Computed values

Task: estimate the DD-PBE0 on r2SCAN geometries result for an excess Ag atom dissolved in methylated organosilicate (SiCOH), one –CH3 per Si (net charge +1, Fermi energy at midgap, cell average over ground-state sites) (remark: not checked against measurements; the glass is a bond-switching model).
Answer: solution energy relative to a free silver atom -0.79 eV

Task: estimate the r2SCAN+rVV10 on rev-vdW-DF2 geometries result for an ordered monolayer of the silanetriol C6H7F9O3Si (O-H* + R-Si(OH)3 → O-Si(OH)2R* + H2O, R = 1H,1H,2H,2H-perfluorohexyl) on OH-terminated α-Al₂O₃(0001) with a bridging OH density of 15.3 nm⁻² (remark: not checked against measurements; the silanes aren't cross-linked; a small difference, which magnifies errors).
Answer: differential reaction energy per molecule from 2.56 to 3.41 molecules/nm² (negative = favorable) -1.1 eV

Task: estimate the DFT (LDA) result for ZrO₂, tetragonal, S.G. P42/nmc, cation sites 12.5% La and 6.25% Mo (zero stress, one Zr₂₆La₄Mo₂O₆₄ special quasirandom structure (SQS)) (remark: not checked against measurements; the tetragonal cell is distorted, and is tetragonal only on average).
Answer: smallest pseudocubic lattice constant 5.094 Å, intermediate pseudo-cubic cell parameter 5.134 Å and largest pseudocubic lattice parameter 5.172 Å

Task: estimate the r2SCAN+rVV10 result for an N atom (bonded to 3 F, and to Hf of the surface) of intact adsorbed NF3 on fluorinated (001) surface of monoclinic HfO₂ with a bridging F coverage of 7.6 nm⁻² (adsorption density 0.95 nm⁻²) (remark: one of several forms of this termination; the surface is metastable, as it has a lower form; at best metastable, as a reacted form is lower).
Answer: shortest N–F bond length 1.36 Å, longest N–F bond 1.38 Å, length of the N-Hf bond to the substrate 2.63 Å and height along the surface normal, measured from the adsorbate-free slab's topmost heavy atom 1.3 Å

Task: estimate the harmonic transition-state theory on RPBE//rev-vdW-DF2 result for the elementary step CH₃CH* + * → CH₂CH* + H* on Rh(100).
Answer: log10 of the forward rate constant in s⁻¹ at 200 °C 6.9, log10 of the forward rate constant in s⁻¹ at 300 °C 7.9, log10 of the forward rate constant in s⁻¹ at 400 °C 8.6 and log10 of the reverse rate coefficient in s⁻¹ per surface site at 300 °C, for unit coverages of the reacting species 6.7

Task: estimate the RPBE ΔSCF on r2SCAN+rVV10 geometries result for an F atom (in C4HF6; bonded to C; F-C 1.31 Å; one of 2 alike) of reacted hexafluorobutadiene (turned into C4HF6 (with H from the slab, on Ru)) on Ru(0001), with a full layer of H in fcc hollows (coverage 0.99 per nm²) (remark: not checked against measurements; other products may be lower).
Answer: EB(F 1s) plus adsorbate-free surface work function, minus EB of F bonded to C in gaseous C₄F₆ (F–C 1.31 Å) -2.17 eV

Task: estimate the r2SCAN on HSE06 geometries result for N on O's site next to Zn on Sn's site in rutile SnO2 (P42/mnm) (charge -2, spin 1/2, about C2v symmetry, nucleus: Zn with 1 N at 2.06 Å and 5 O at 2.06 to 2.14 Å, part of the defect, 2.06 Å from the atom with the most spin) (remark: the sign means little, as η is near 1).
Answer: eQV_zz/h (⁶⁷Zn) 15.1 MHz

Task: estimate the LAK on r2SCAN geometries result for an O atom (of a hydroxyl; neighbours Zn at 2.07 Å (which has 4 O), Zn at 2.07 Å (4 O), In at 2.45 Å (4 O); H at 0.971 Å; 0.97 Å from the defect) at interstitial H (charge -1; as a hydroxyl; nearest metals Zn at 2.4 Å, Zn at 2.4 Å, Ga at 2.8 Å, In at 2.9 Å and Ga at 3.0 Å) in amorphous InGaZnO_x (In/Ga/Zn molar ratio 2/1/1) (remark: such values missed their lab check; a learned potential made the glass; it may ionize in a larger cell; metals trap two of the electrons, and in HSE06 such forms are almost never as stable as charge +1).
Answer: ¹⁷O quadrupolar coupling constant C_Q -6.35 MHz and quadrupole asymmetry parameter η 0.73

Q: What does DFT (r2SCAN) give for an O atom (bonded to 3 Ga; 3.90 Å from the defect) at an O vacancy (charge +2; the missing O was bonded to 4 Ga; nearest metals Ga at 2.1 Å, Ga at 2.1 Å, Ga at 2.3 Å, Ga at 2.4 Å and Ga at 3.1 Å) in glassy Ga₂O₃ (remark: such values missed their lab check; a learned potential made the glass)?
A: The ¹⁷O quadrupolar coupling constant C_Q is 5.79 MHz and the quadrupole asymmetry parameter η is 0.62.

Q: What does PBE0-D3(BJ)/SMD//B3LYP-D4 with no outer waters give for [As(C₂H₃O₂)(OH)₂](aq) + C₂H₄O₂(aq) = [As(C₂H₃O₂)₂(OH)](aq) + H₂O (ligand, in any protonation state: acetate) (remark: not checked against measurements, and ωB97M-V/SMD's mean absolute error on binding constants is 9.3 log units)?
A: The log Keq at 25 °C is -3.8.

Q: What does r2SCAN+rVV10 give for the reaction O-SiH2(NEt2)* + O3 → O-SiH2(NEtCHMe-OOOH)* (oxidant's insertion; following O-H* + SiH2(NEt2)2 → O-SiH2(NEt2)* + HNEt2; the grafted Si is bonded to one O of the surface) on SiO₂(101) surface (α-cristobalite) bearing 4.9 OH/nm² as single silanols (slab model with a 1.63 nm² lateral cell) (remark: other bonds change too)?
A: The zero-point contribution to the activation energy from an intermediate is -0.05 eV, the zero-point energy correction to the transition-state energy relative to the separated reactants is -0.04 eV and the zero-point energy correction to the reaction energy from the separated reactants to the product is 0.10 eV.

Q: What does DFT (r2SCAN) give for an O dangling bond (backed by one Si) with added CH3 near the interface of SiO2 on the polar faces of 4H-SiC (3.3 Å into the amorphous SiO₂ from interface 1, the Si face (0001) of 4H-SiC against SiO₂) (remark: one site in one model; the site was built around H, so may be tight; a lower structure may be missing; not checked against measurements)?
A: The EB vs. free CH₃ radical, positive if bound, constant charge 0 is 3.16 eV, the binding energy (positive if bound) relative to a free CH3 radical (Fermi level at the VBM of 4H-SiC) is 3.74 eV, the binding energy (positive if bound) relative to a free CH3 radical (Fermi level at mid-gap of 4H-SiC) is 2.45 eV and the binding energy (positive if bound) relative to a free CH3 radical (Fermi level at the CBM of 4H-SiC) is 1.15 eV.